First-principles data

r²SCAN predicts that rhodium platinum antimonide (RhPt14Sb) (Cmmm) has a bare Drude plasma energy of 6.62 eV, a minimum Drude plasma frequency over polarization directions of 5.58 eV, a lowest-energy plasmon of 22.39 eV, a quasi-static Q_LSPR (−ε_1/ε_2) at 633 nm of 0.98, a solar absorptance α_s (opaque) of 22 % and a visible light transmittance of a 10 nm film of 20 %.

r²SCAN gives the La-Ni-Al compound LaNi5Al7 (Imm2) a bare Drude plasma energy of 2.43 eV, a minimum Drude plasma frequency over polarization directions of 1.86 eV, a lowest-energy plasmon of 15.69 eV, a quasi-static Q_LSPR (−ε_1/ε_2) at 633 nm of 0.00, a solar absorptance α_s (opaque) of 41 % and a visible light transmittance of a 10 nm film of 26 %.

r²SCAN predicts that tantalum cobalt arsenide (Ta6CoAs2) (P-62m) has a bare Drude plasma energy of 3.34 eV, a minimum Drude plasma frequency over polarization directions of 3.10 eV, a lowest-energy plasmon of 21.51 eV, a solar absorptance α_s (opaque) of 41 %, a visible light transmittance of a 10 nm film of 20 % and a bandwidth of hyperbolic dispersion of 0.00 eV.

r²SCAN predicts that the Ca-Zn-Ga compound Ca6Zn5Ga (Cmmm) has a bare Drude plasma energy of 4.95 eV, a minimum Drude plasma frequency over polarization directions of 4.83 eV, a lowest-energy plasmon of 11.65 eV, a quasi-static Q_LSPR (−ε_1/ε_2) at 633 nm of 0.34, a solar absorptance α_s (opaque) of 30 % and a visible light transmittance of a 10 nm film of 36 %.

r²SCAN predicts that the Ag-In-Ga compound Ag3In2Ga2 (C2/m) has a bare Drude plasma energy of 6.22 eV, a minimum Drude plasma frequency over polarization directions of 5.61 eV, a lowest-energy plasmon of 11.30 eV, a quasi-static Q_LSPR (−ε_1/ε_2) at 633 nm of 0.73, a solar absorptance α_s (opaque) of 25 % and a visible light transmittance of a 10 nm film of 14 %.

r²SCAN gives the Hf-Ir-Pd-Ga compound HfIrPdGa (F-43m) a bare Drude plasma energy of 4.90 eV, a lowest-energy plasmon of 14.95 eV, a solar absorptance α_s (opaque) of 45 %, a visible light transmittance of a 10 nm film of 34 % and an average interband contribution to Im(ε) in the 800–2500 nm range of 35.

r²SCAN gives Cu3ZrSe4 (P-43m) a bare Drude plasma energy of 2.19 eV, a lowest-energy plasmon of 15.18 eV, a solar absorptance α_s (opaque) of 77 %, a visible light transmittance of a 10 nm film of 88 % and an average interband contribution to Im(ε) in the 800–2500 nm range of 3.5.

r²SCAN predicts that the Sr-Pt-Al compound SrPt2Al5 (Immm) has a bare Drude plasma energy of 4.91 eV, a minimum Drude plasma frequency over polarization directions of 4.42 eV, a lowest-energy plasmon of 15.08 eV, a quasi-static Q_LSPR (−ε_1/ε_2) at 633 nm of 0.24, a solar absorptance α_s (opaque) of 39 % and a visible light transmittance of a 10 nm film of 28 %.

r²SCAN predicts that the Ca-Au-Bi compound Ca3Au4Bi (R-3m) has a bare Drude plasma energy of 3.41 eV, a minimum Drude plasma frequency over polarization directions of 3.13 eV, a lowest-energy plasmon of 11.40 eV, a quasi-static Q_LSPR (−ε_1/ε_2) at 633 nm of 0.19, a solar absorptance α_s (opaque) of 38 % and a visible light transmittance of a 10 nm film of 23 %.

r²SCAN gives MnFe4SiB2 (I4/mcm) a bare Drude plasma energy of 3.56 eV, a quasi-static Q_LSPR (−ε_1/ε_2) at 633 nm of 0.08, a solar absorptance α_s (opaque) of 42 %, a visible light transmittance of a 10 nm film of 24 % and an average interband contribution to Im(ε) in the 800–2500 nm range of 37.

r²SCAN gives the Y-Zn-Al compound Y2Zn12Al5 (R-3m) a bare Drude plasma energy of 4.14 eV, a minimum Drude plasma frequency over polarization directions of 4.06 eV, a lowest-energy plasmon of 13.41 eV, a quasi-static Q_LSPR (−ε_1/ε_2) at 633 nm of 0.25, a solar absorptance α_s (opaque) of 30 % and a visible light transmittance of a 10 nm film of 10 %.

r²SCAN predicts that zirconium niobium carbide (Zr3NbC4) (R-3m) has a bare Drude plasma energy of 4.22 eV, a minimum Drude plasma frequency over polarization directions of 4.08 eV, a lowest-energy plasmon of 16.73 eV, a solar absorptance α_s (opaque) of 53 %, a visible light transmittance of a 10 nm film of 32 % and a bandwidth of hyperbolic dispersion of 0.00 eV.

r²SCAN predicts that the Sr-Pd-Al compound Sr2Pd7Al12 (P-6) has a bare Drude plasma energy of 3.60 eV, a minimum Drude plasma frequency over polarization directions of 2.51 eV, a lowest-energy plasmon of 15.07 eV, a quasi-static Q_LSPR (−ε_1/ε_2) at 633 nm of 0.19, a solar absorptance α_s (opaque) of 39 % and a visible light transmittance of a 10 nm film of 29 %.

r²SCAN predicts that LaRuIn4 (Pmma) has a bare Drude plasma energy of 3.27 eV, a minimum Drude plasma frequency over polarization directions of 2.88 eV, a lowest-energy plasmon of 12.37 eV, a solar absorptance α_s (opaque) of 45 %, a visible light transmittance of a 10 nm film of 22 % and a bandwidth of hyperbolic dispersion of 0.00 eV.

r²SCAN gives the Sr-Pt-Zn-Al compound Sr2Pt2ZnAl (Ibam) a bare Drude plasma energy of 4.10 eV, a minimum Drude plasma frequency over polarization directions of 1.75 eV, a lowest-energy plasmon of 9.94 eV, a quasi-static Q_LSPR (−ε_1/ε_2) at 633 nm of 0.21, a solar absorptance α_s (opaque) of 40 % and a visible light transmittance of a 10 nm film of 30 %.

r²SCAN predicts that Ba2Pt4ZnSb3 (P-4m2) has a bare Drude plasma energy of 4.07 eV, a minimum Drude plasma frequency over polarization directions of 3.27 eV, a lowest-energy plasmon of 12.14 eV, a solar absorptance α_s (opaque) of 46 %, a visible light transmittance of a 10 nm film of 32 % and a bandwidth of hyperbolic dispersion of 0.00 eV.

r²SCAN gives strontium scandium iridium oxide (SrScIrO6) (P312) a bare Drude plasma energy of 0.92 eV, a minimum Drude plasma frequency over polarization directions of 0.66 eV, a lowest-energy plasmon of 0.76 eV, an optical transparency window width ΔE above the plasmon of 0.62 eV, a solar absorptance α_s (opaque) of 72 % and a visible light transmittance of a 10 nm film of 49 %.

r²SCAN gives osmium boride (Os2B3) (P63/mmc) a bare Drude plasma energy of 4.92 eV, a minimum Drude plasma frequency over polarization directions of 3.71 eV, a solar absorptance α_s (opaque) of 52 %, a visible light transmittance of a 10 nm film of 37 %, a bandwidth of hyperbolic dispersion of 0.00 eV and an average interband contribution to Im(ε) in the 800–2500 nm range of 16.

r²SCAN+rVV10 predicts that Y4SnTe3 (I4/mmm) has a bare Drude plasma energy of 4.15 eV, a minimum Drude plasma frequency over polarization directions of 3.78 eV, a lowest-energy plasmon of 15.80 eV, a solar absorptance α_s (opaque) of 59 %, a visible light transmittance of a 10 nm film of 45 % and a bandwidth of hyperbolic dispersion of 0.00 eV.

r²SCAN gives the Ca-Sc-Cu compound CaScCu2 (P4/mmm) a bare Drude plasma energy of 5.06 eV, a minimum Drude plasma frequency over polarization directions of 4.38 eV, a lowest-energy plasmon of 11.75 eV, a quasi-static Q_LSPR (−ε_1/ε_2) at 633 nm of 0.39, a solar absorptance α_s (opaque) of 39 % and a visible light transmittance of a 10 nm film of 45 %.

r²SCAN gives barium gallium germanide (BaGaGe) (P-6m2) a bare Drude plasma energy of 3.82 eV, a minimum Drude plasma frequency over polarization directions of 2.32 eV, a lowest-energy plasmon of 11.44 eV, a solar absorptance α_s (opaque) of 57 %, a visible light transmittance of a 10 nm film of 29 % and a bandwidth of hyperbolic dispersion of 0.22 eV.

r²SCAN predicts that MnP-type CoP has a bare Drude plasma energy of 3.93 eV, a minimum Drude plasma frequency over polarization directions of 3.66 eV, a lowest-energy plasmon of 22.41 eV, a solar absorptance α_s (opaque) of 52 %, a visible light transmittance of a 10 nm film of 25 % and a bandwidth of hyperbolic dispersion of 0.00 eV.

r²SCAN predicts that the Ca-Zn compound CaZn2 (Fd-3m) has a bare Drude plasma energy of 6.08 eV, a lowest-energy plasmon of 11.56 eV, a quasi-static Q_LSPR (−ε_1/ε_2) at 633 nm of 2.1, a solar absorptance α_s (opaque) of 23 %, a visible light transmittance of a 10 nm film of 37 % and an average interband contribution to Im(ε) in the 800–2500 nm range of 34.

r²SCAN+rVV10 predicts that La2Co3 (P-3m1) has a bare Drude plasma energy of 3.12 eV, a minimum Drude plasma frequency over polarization directions of 1.69 eV, a lowest-energy plasmon of 8.74 eV, a solar absorptance α_s (opaque) of 44 %, a visible light transmittance of a 10 nm film of 21 % and a bandwidth of hyperbolic dispersion of 0.00 eV.

r²SCAN gives the Co-Ni-Zn-Ga compound CoNiZnGa (F-43m) a bare Drude plasma energy of 4.89 eV, a lowest-energy plasmon of 14.84 eV, a quasi-static Q_LSPR (−ε_1/ε_2) at 633 nm of 0.44, a solar absorptance α_s (opaque) of 42 %, a visible light transmittance of a 10 nm film of 31 % and an average interband contribution to Im(ε) in the 800–2500 nm range of 23.

r²SCAN predicts that ZrSi2 (P6222) has a bare Drude plasma energy of 4.79 eV, a minimum Drude plasma frequency over polarization directions of 4.22 eV, a lowest-energy plasmon of 18.28 eV, a solar absorptance α_s (opaque) of 44 %, a visible light transmittance of a 10 nm film of 19 % and a bandwidth of hyperbolic dispersion of 0.00 eV.

r²SCAN gives the Sr-Ti-Pd compound SrTiPd6 (P4/mmm) a bare Drude plasma energy of 3.19 eV, a minimum Drude plasma frequency over polarization directions of 2.99 eV, a lowest-energy plasmon of 8.64 eV, a quasi-static Q_LSPR (−ε_1/ε_2) at 633 nm of 0.18, a solar absorptance α_s (opaque) of 43 % and a visible light transmittance of a 10 nm film of 20 %.

r²SCAN gives BaRhZnGa (R3m) a bare Drude plasma energy of 4.39 eV, a minimum Drude plasma frequency over polarization directions of 2.43 eV, a lowest-energy plasmon of 10.40 eV, a quasi-static Q_LSPR (−ε_1/ε_2) at 633 nm of 0.29, a solar absorptance α_s (opaque) of 41 % and a visible light transmittance of a 10 nm film of 39 %.

r²SCAN predicts that titanium rhodium carbide (Ti6RhC4) (Cmcm) has a bare Drude plasma energy of 2.19 eV, a minimum Drude plasma frequency over polarization directions of 1.88 eV, a lowest-energy plasmon of 11.67 eV, a solar absorptance α_s (opaque) of 45 %, a visible light transmittance of a 10 nm film of 24 % and a bandwidth of hyperbolic dispersion of 0.00 eV.

r²SCAN gives the Sc-Al compound Sc4Al3 (P6/mmm) a bare Drude plasma energy of 4.13 eV, a minimum Drude plasma frequency over polarization directions of 3.92 eV, a lowest-energy plasmon of 14.23 eV, a quasi-static Q_LSPR (−ε_1/ε_2) at 633 nm of 0.20, a solar absorptance α_s (opaque) of 40 % and a visible light transmittance of a 10 nm film of 24 %.

r²SCAN gives Ca4IrIn (C2/c) a bare Drude plasma energy of 2.28 eV, a minimum Drude plasma frequency over polarization directions of 2.10 eV, a lowest-energy plasmon of 10.54 eV, a quasi-static Q_LSPR (−ε_1/ε_2) at 633 nm of 0.64, a solar absorptance α_s (opaque) of 42 % and a visible light transmittance of a 10 nm film of 42 %.

r²SCAN gives the Nb-Al compound Nb5Al3 (I4/mcm) a bare Drude plasma energy of 2.77 eV, a minimum Drude plasma frequency over polarization directions of 2.19 eV, a lowest-energy plasmon of 19.03 eV, a solar absorptance α_s (opaque) of 41 %, a visible light transmittance of a 10 nm film of 18 % and a bandwidth of hyperbolic dispersion of 0.00 eV.